Simulation summary

Formula	Space group	System	Method	γ_(001) (most stable termination, Ga-rich limit) [J m-2]	Work function Φ of the lowest-energy (001) surface termination at the Ga-rich limit [eV]
ScRuGa2	P21/m	face: (0 0 1), rich: Ga	DFT-r2SCAN	1.20	3.56